1. a-InGaZnO4 obtained at a quenching rate of 270 K ps⁻¹, O atom (bonded to 2 In, 1 Ga and 1 Zn; 3.93 Å from the defect) at interstitial H (charge -1; as H on metal; nearest metals In at 1.7 Å, Zn at 3.0 Å, Ga at 3.2 Å, Zn at 3.4 Å and Zn at 3.5 Å): r²SCAN (remark: such values missed their lab check; a learned potential made the glass; usually not the lowest form at this charge) C_Q (e²qQ/h) of ¹⁷O 1.68 MHz, EFG tensor asymmetry 0.88